Calculated properties

Within DD-RSH-CAM, vanadium (V, which isn't a vacancy) on Hf's site in HfSiO4 in I41/amd is found to have a distance from the V atom to its nearest neighbour, O (charge +1) of 1.95 Å, a displacement of the V atom from the lattice site (charge +1) of 0.00 Å, a distance from the V atom to its nearest neighbour, O (charge 0) of 2.05 Å, a displacement of the V atom from the lattice site (charge 0) of 0.00 Å, a distance from the V atom to its nearest neighbour, O (charge -1) of 2.01 Å and a displacement of the V atom from the lattice site (charge -1) of 0.19 Å.